DFT results

MgZnO2 (Pmc21) with Sb on 3.12% of the Zn sites (6.6×10²⁰ cm⁻³), ordered alloy, periodic array of neutral dopants, at the undoped r2SCAN lattice, site symmetry m, no spin-orbit coupling by TASK on r2SCAN geometries (remark: not checked against measurements; another form is close in energy, and other methods may prefer it) -> theoretical mean position of the Sb s gap level above E_VBM 1.37 eV, theoretical lowest energy of the Sb-derived s level in the gap, relative to the valence band maximum 1.31 eV, theoretical Sb s in-gap band maximum above the valence-band maximum 1.39 eV, occupancy of the Sb s gap level 100 %, percentage of the Sb s defect level within the gap projected onto Sb 30 %